Simulation summary

At the EAM (force field) level, B2 W0.5Mo0.5 shows a relative energy E_rel (reference: Cmmm structure) of 11.30 meV/atom.
According to LDA, AlV (R-3m) (remark: doubtful: it includes the strain energy of another functional's geometry) has a relative energy E_rel (reference: Cmmm structure) of 188.1 meV/atom.
According to PBEsol, Ta2O5 (Cmmm) (started as P2/m) has a relative energy E_rel (reference: Cmmm structure) of 0.00 meV/atom.
At the HSE06 level, NbW (Pm-3m) (remark: doubtful: it includes the strain energy of another functional's geometry) shows a relative energy E_rel (reference: Cmmm structure) of 21.81 meV/atom.